Formula & Space group & Case & Theory & Remark & Result \\
\hline
beta-Ga₂O₃ & C2/m & Liᵢ-Zn_Ga pair, charge 0, on the Ga site with 6 O at 1.94 to 2.07 Å, atom: Li with 4 O at 1.81 to 2.11 Å, 1 Zn at 2.25 Å and 1 Ga at 2.33 Å, part of the defect & PBEsol ΔSCF on r2SCAN geometries & such values missed their lab check, which had only other elements & Li 1s core-level shift with respect to Li_Ga in the -2 charge state 1.25 eV \\
MFM capacitor at V = 0 (film: Pca21 Hf₀.₅Zr₀.₅O₂ (111), both electrodes: Ru (0001)) & - & 6 cation planes thick, ordered alloy, hcp Ru strained to fit the film, abrupt single-domain model, polarization counted from cubic fluorite, with Sc in place of all the outermost cations and 1/2 O removed for each outermost cation at its top interface, at the top electrode & r2SCAN+rVV10 & this method missed its lab check; includes any change in the interface's bonding & Φ_n(P away from electrode) − Φ_n(P toward electrode) 0.06 eV; λ_eff 0.008 Å \\
a free-standing (100) film of 8 cation layers cut from rock salt (Fm-3m) ZnO & - & 2×2 cell, with 4 H2O taken up on each face per 36 Å² cell & one-shot HSE06 on r2SCAN+rVV10 orbitals and geometries & not checked against measurements; sensitive to the arrangement of H & shift in bulk-based ionization potential from the bare-slab value (averaged over both surfaces) 0.51 eV \\
interstitial H near the interface of Al2O3 on In-terminated InP(001) & - & 0.7 Å into the amorphous Al2O3 from interface 2, the lower cation-terminated (001) face of InP against Al2O3, bonded to 1 O at charge +1, bonded to 1 In at charge -1 & HSE06 & one site in one model; one charge is only metastable; includes a wider rearrangement of the stack; the H stays a proton, with its electrons on the stack's own atoms; its depth differs with its charge; this method missed its lab check; includes rebonding & vertical charge transition level above the InP VBM (charge 0 → +1) 1.05 eV; reorganisation energy released in charge state +1 after vertical charge transition from 0 1.49 eV; offset ΔQ of the potential energy minima in the configuration coordinate diagram, +1/0 24.4 amu^½ Å \\
fluorinated α-Al2O3(0001), with 5.1 terminal F and 5.1 bridging F per nm² & - & recoil ejection of AlF2 from the surface, kick along the outward normal to the group AlF2 as a whole with ligands that it shared with its neighbours, which has 2 Al-O and 2 F-Al bonds to the surface and whose Al lies 1.61 Å below the highest atom, 1.37 nm² cell at 0 K & PBEsol on r2SCAN geometries & not checked against measurements & unrelaxed binding energy of AlF₂ (cost of removal as a neutral unit, all atoms fixed) 10.41 eV \\
the aqueous cleavage of the Si-N bond of Si(NHSiH3)F2-NHSiH3 (a cluster model of silicon nitride) by water (helped by NH3) & - & 3 further explicit waters, etchant at 1 mol/L, associative path & ωB97M-V/C-PCM//B3LYP-D4 & this method missed its lab check; ωB97M-V's Si-N barriers are far below those from measured etch rates & largest free energy barrier at 25 °C measured from the reactants or any preceding minimum 42.4 kJ mol⁻¹; log10 of the Eyring rate constant per bond (s⁻¹) at 25 °C and 1 M etchant 5.4 \\
hydroxylated monoclinic ZrO2(-111), with 4.5 bridging OH per nm² & - & band of the antisymmetric Si-C stretch of CH3 bonded to Si (mixed with the rock of CH3 bonded to Si; 2 modes per cell) at the reacting site after the step O-H* + SiMe3(NMe2) → O-SiMe3* + HNMe2, 1.3 nm² cell & rev-vdW-DF2 & not checked against measurements; the product may have lower forms & IR band intensity per simulation cell (electric field along the surface normal) 0.2 km/mol \\
HF₂⁻-mediated Si–Ge bond scission in the SiGe model cluster SiH₂(GeH₃)-GeH₃ in water & - & no additional explicit waters, 1 M etchant, associative pathway & r2SCAN-D4/SMD//B3LYP-D4 & this method missed its lab check; with so few waters the separated reactants lie too high, so the etchant seems too reactive & Gibbs free energy change from the separated reactants to the product complex at 25 °C -54.6 kJ mol⁻¹ \\
tetragonal rutile SnO₂ & - & Ag_Sn, spin magnetic moments of 2 and 1 μB in charge states -1 and -2, respectively & HSE06 + one-dimensional multiphonon theory & depends on where the coupling is taken; such values missed their lab check badly, and real capture can be far faster & σ_n(T = 300 K) for direct multiphonon capture of an electron at a defect of charge -1 2e-20 cm²; σ_n(T = 150 K) for direct multiphonon capture of an electron at a defect of charge -1 7.7e-22 cm²; σ_n(T = 450 K) for direct multiphonon capture of an electron at a defect of charge -1 1.2e-19 cm²; direct multiphonon electron capture coefficient at 300 K for the defect in charge state -1 5e-13 cm³/s; E_σ for electron capture near 300 K, initial charge state q = -1 0.13 eV \\
an extra Co atom in organosilicate glass (SiCOH) with one methyl group to three Si & - & charge +1, mean over cells' lowest sites & r2SCAN & this method missed its lab check; the glass is a bond-switching model & distance from Co to its nearest neighbor 2.05 Å \\
4H-SiC & P6₃mc & H interstitial complexed with a vanadium atom occupying a Si lattice site, lowest-energy structure taken separately for each charge & DD-r2SCAN & not checked against measurements & trap level E_t − E_v (2+/1+) 0.78 eV; linear pressure coefficient of ε(+2/+1) − E_VBM 4 meV/GPa; pressure coefficient of E_C − ε(+2/+1) -1 meV/GPa \\
a 2-atom In cluster on hydroxylated monoclinic HfO2(-111), with 2.3 terminal OH and 2.3 bridging OH per nm² & - & lowest form found, unreacted with the surface & rev-vdW-DF2 & the same calculation in r2SCAN+rVV10 missed its lab check & −E_form per atom of the adsorbed cluster, relative to isolated adatoms (positive = stable) 0.19 eV; reaction energy for cluster(N) → cluster(N−1) + isolated adatom, all adsorbed 0.38 eV; cluster binding energy per atom with respect to atoms in vacuum (> 0 if bound) 1.56 eV \\
HfSiO4 & I41/amd & Fe on Hf's site, charge 0, spin 3, about C1 symmetry, nucleus: O with 1 Si at 1.63 Å, 1 Fe at 2.11 Å and 1 Hf at 2.26 Å, 2.11 Å from the atom with the most spin & PBEsol on HSE06 geometries & the ground state is unsure; not a gapped ground state in this method; the sign means little, as η is near 1 & ¹⁷O quadrupolar coupling constant C_Q 2.41 MHz \\
lone Ru adatom on biaxially stretched single-layer WS₂ (3% tensile strain) & - & - & HSE06+D3(BJ)//r2SCAN+rVV10 & the same calculation in r2SCAN+rVV10 missed its lab check on metal adatoms & E_ads (vs. isolated atom, negative = bound) -2.590 eV \\
amorphous indium gallium zinc oxide with an atomic ratio of In:Ga:Zn = 2:1:2 & - & Ga atom (bonded to 5 O; 3.75 Å from the defect) at interstitial H (charge -1; as H on metal; nearest metals In at 1.8 Å, In at 2.0 Å, Zn at 2.4 Å, Zn at 2.7 Å and In at 3.2 Å) & HSE06 on r2SCAN geometries & such values missed their lab check; a learned potential made the glass; usually not the lowest form at this charge & gallium-71 quadrupolar coupling C_Q 17.1 MHz \\
amorphous indium gallium zinc oxide with an atomic ratio of In:Ga:Zn = 1:1:4 & - & O atom (bonded to 1 Ga and 2 Zn; 3.07 Å from the defect) at interstitial H (charge +1; as a hydroxyl; nearest metals Zn at 2.4 Å, Zn at 2.4 Å, Zn at 2.4 Å, Zn at 2.6 Å and In at 2.7 Å) & HSE06 on r2SCAN geometries & such values missed their lab check; a learned potential made the glass; includes a lasting rearrangement of the glass & electric quadrupole coupling constant C_Q of the O-17 nucleus 5.10 MHz \\
gaseous SbOBr2 & - & name: dibromooxoantimony & binary-encounter-Bethe (BEB) theory on G0W0 levels//ωB97X-D3(BJ) & this method missed its lab check & peak value of the total electron ionisation cross-section Q_ion 14.0 Å² \\
aqueous cleavage of the Si-Si bond of SiH(OH)-Si on an edge of a ten-atom silicon cage capped with H, as on a (100) face (a cluster model of silicon), by HF with H₃O⁺ & - & 1 M pre-complexed etchant, +3 explicit H2O, associative route & ωB97M-V/SMD//B3LYP-D4 & this method missed its lab check; the change with temperature is unreliable & largest free energy barrier at 80 °C measured from the reactants or any preceding minimum 104.8 kJ mol⁻¹; log10(k_Eyring/s⁻¹) per bond at 80 °C with 1 mol/L pre-associated etchant -2.6 \\
a-In-Ga-O (cation ratio In:Ga = 1:2) & - & O atom (neighbours Ga at 1.84 Å (which has 5 O), Ga at 1.88 Å (5 O), In at 2.04 Å (5 O)), quenched sample no. 1, free of defects, convolved with a 1 eV broadening function, energies calibrated on the observed peak of ZnO & LAK with a full core hole on r2SCAN geometries & such values missed their lab check; a learned potential made the glass & oxygen K-edge XAS onset (0.25 Mb cross-section threshold) 532.03 eV; normalized first moment of the O K-edge XAS spectrum over 528–548 eV 539.24 eV; O K-edge NEXAFS peak position (1st of 3) 534.0 eV; energy of the 2nd of 3 peaks in the O K-edge XANES 538.8 eV; position of the 3rd of 3 oxygen K-edge X-ray absorption peaks 545.1 eV \\
amorphous SiO2 with 2.1 OSiMe3 and 2.1 OH per nm² & - & O atom (in C4H13HfO4; bonded to H, C and Hf) of reacted Hf(OMe)4 (turned into C4H13HfO4 (with H from the slab, on O)), coverage 0.69 per nm² & HSE06 ΔSCF on r2SCAN+rVV10 geometries & not checked against measurements; one small patch, and a learned potential made the glass; the surface is metastable, as it has a lower form; other products may be lower & O 1s core-electron binding energy shift (ΔCEBE) relative to O bonded to both C and Hf in gas-phase tetramethoxyhafnium 1.59 eV \\
substitutional fluorine impurity (F_O) in an amorphous oxide of Ga and Zn in the atomic ratio 5:1 & - & on a host O site, original nearest neighbours Ga (1.84 Å), Ga (1.86 Å) and Zn (2.03 Å) & HISS & a learned potential made the glass; not checked against measurements; one site in one model; one of its charges may have a lower form; the ion has left its site, so it's more like an interstitial near a neutral vacancy; it settled at another place or with other bonds & trap depth E_c − E_t (1+/1-) 0.45 eV \\
HCOOH on Ir(111) with 2.9 preadsorbed PF₃ per nm² & - & in-plane cell area 1.03 nm² & r2SCAN+rVV10//rev-vdW-DF2 & the same calculation in rev-vdW-DF2 missed its lab check on clean surfaces & ΔE_ads (negative for stable adsorption) -0.96 eV; adsorption energy penalty vs. the clean surface (positive = weaker binding) 0.00 eV \\
InP(110) + 2.0 O/nm² (adsorbed on the bare surface) & - & surface area of 1.47 nm² per cell & rev-vdW-DF2//r2SCAN+rVV10 & a rebuilt layer, which a real surface needn't reach; r2SCAN+rVV10 missed its lab check on level shifts & surface-modification-induced change in vacuum level relative to the electrostatic potential at the slab center 0.01 eV \\
F on O's site in amorphous In-Ga-Zn oxide (In:Ga:Zn = 3:1:1) & - & mean over sites & HSE06 (relaxed in HSE06) & a learned potential made the glass; not checked against measurements; a lower hop is often missed; one hop doesn't show how mobile it is & minimum migration barrier for a single F hop in the +1 charge state 1.49 eV \\
Cu(100) (clean surface) & - & ordered monolayer of the thiol C7H8S (R-SH → RS* + ½ H2, R = benzyl), coverage 3.94 molecules nm⁻², 2 per surface cell & rev-vdW-DF2 & this kind of calculation missed its lab check; without the metal adatoms that real thiolates bind & film thickness from the topmost atom of the uncoated substrate to the topmost atom of the monolayer, ignoring hydrogen 6.2 Å \\
gaseous MoBr(CO)3 & - & name: bromotricarbonylmolybdenum & binary-encounter-Bethe (BEB) theory on G0W0 levels//ωB97X-D3(BJ) & not checked against measurements & electron-impact ionisation rate coefficient for Maxwellian electrons at kT = 2 eV 6.9e-16 m³/s; electron-impact ionisation rate coefficient for Maxwellian electrons at kT = 3 eV 4.8e-15 m³/s; electron-impact ionisation rate coefficient for Maxwellian electrons at kT = 5 eV 2.8e-14 m³/s; electron-impact ionisation rate coefficient for Maxwellian electrons at kT = 10 eV 1.3e-13 m³/s \\
BN & - & recoiling B atom, hexagonal BN structure, bonded to 3 N, 192-atom cell at 0 K, at r2SCAN+rVV10's lattice, kicked along [1 -0.49 -0.51 -0.02], 31° from pointing at a bonded neighbour, on a line that passes 0.1 Å from the B atom 2.5 Å ahead, one trajectory after a recoil of 67.5 eV & HSE06 on r2SCAN geometries & not checked against measurements & E_stored (relaxed defect configuration) 14.62 eV \\
bare CoSi2(111), ending in a Si-Co-Si trilayer & - & ordered monolayer of the carboxylic acid C9H18O2 (R-COOH → RCOO* + ½ H2, R = octyl), 3.28 molecules per nm², 2 per cell & BEEF-vdW on rev-vdW-DF2 geometries & this kind of calculation missed its lab check; such changes were mostly too negative & overlayer-induced change in work function ΔW -2.15 eV \\
extra nickel atom in compacted amorphous SiO₂ & - & for q = 0, averaged over cells with only the lowest-energy site of each counted & r2SCAN+rVV10 on r2SCAN geometries & not checked against measurements; the glass is a bond-switching model & formation energy in the Ni-rich limit (bulk Ni reference) 2.84 eV; solution energy relative to a free Ni atom -2.00 eV \\
homogeneous gas-phase protolytic reaction between MoCl₂F₄ and HCl producing MoCl₃F₃ and HF & - & - & transition-state theory with Eckart tunneling on CCSD(T)//ωB97X-D3(BJ) & the same calculation in ωB97M-V missed its lab check on rates; its basis overbinds saddles with such heavy atoms, so the barrier is probably too low & decadic logarithm of the reaction rate constant in cm³ per molecule per second at 100 °C in the high-pressure limit -26.1; decadic logarithm of the reaction rate constant in cm³ per molecule per second at 200 °C in the high-pressure limit -23.5; decadic logarithm of the reaction rate constant in cm³ per molecule per second at 300 °C in the high-pressure limit -21.7; decadic logarithm of the reaction rate constant in cm³ per molecule per second at 400 °C in the high-pressure limit -20.4 \\
CH₂CH₂OH adsorbed on a (0001) ruthenium surface already carrying 2.5 acetylacetonate groups per square nanometer & - & 1.59 nm² cell, acac: acetylacetonate & r2SCAN+rVV10//rev-vdW-DF2 & the same calculation in rev-vdW-DF2 missed its lab check on clean surfaces & ΔE_form with CH₄, H₂O and H₂ gases as the energy reference 1.80 eV \\
aqueous [VO₂F₃]²⁻/[VOF₃(OH)]²⁻ couple with H⁺ uptake & - & - & ωB97M-V/C-PCM//B3LYP-D4 with no outer waters & the same calculation in ωB97M-V/SMD missed its lab check & standard reduction potential on the SHE scale 0.92 V \\